Calculated properties

Task: estimate the WC result for trigonal MgCdZnS3 (P3m1).
Answer: mean electron mass 0.17 electron masses

Q: What does PBE give for monoclinic YLuSi2O7 (C2) (-1.6% biaxial strain in the (001) plane)?
A: The mean electron mass is 0.48 electron masses.

Task: estimate the optB88-vdW result for trigonal Ga3PAs2 (P3m1).
Answer: mean electron mass 0.08 electron masses

Q: What does PBEsol give for monoclinic TaVMoO8 (Cm) (+2% uniaxial strain along [001], other dimensions held)?
A: The mean electron mass is 1.18 electron masses.